Simulation summary

r²SCAN predicts that the Y-Ir-In-Ga compound YIrIn₄Ga (P4/mmm, tetragonal) has an iridium electric field gradient (Vzz) of 5.09 ×10²¹ V/m², a (Vxx − Vyy)/Vzz at the Ir site of 0.00, an unsigned quadrupole coupling constant (QCC) of Ir of 100 MHz and a highest NQR transition frequency for Ir of 50.2 MHz.

r²SCAN gives LaPt₂B₂C (I4/mmm, tetragonal) a boron electric field gradient (Vzz) of -1.61 ×10²¹ V/m², an unsigned quadrupole coupling constant (QCC) of B of 1.58 MHz, a highest NQR transition frequency for B of 0.792 MHz and a carbon electric field gradient (Vzz) of -2.32 ×10²¹ V/m².